compound  space group  system  method  result
MnZn (110)  Pm-3m, cubic  10.4 Å film  LDA  electronic DOS in a window of about ±0.2 eV centered on the Fermi energy 0.875 states/eV per atom; spin polarisation in the vicinity of the Fermi level -56.87 %; maximum site-projected spin moment 3.152 μB
Na2Zn  I4/mcm, tetragonal  -  PBE+D3(BJ)  electronic DOS in a window of about ±0.2 eV centered on the Fermi energy 0.430 states/eV per atom
Au2CuSn  P4mm  (110) surface, 10.1 Å film  r2SCAN  electronic DOS in a window of about ±0.2 eV centered on the Fermi energy 0.353 states/eV per atom
Zr2AlN  P63/mmc  (10-10) surface, 5.6 Å film  AM05  electronic DOS in a window of about ±0.2 eV centered on the Fermi energy 0.733 states/eV per atom